Simulation summary

CuAgHgGeSe3Te (space group P1); optB88-vdW (remark: doubtful: it includes the strain energy of another functional's geometry); enthalpy of formation: -0.15 eV atom⁻¹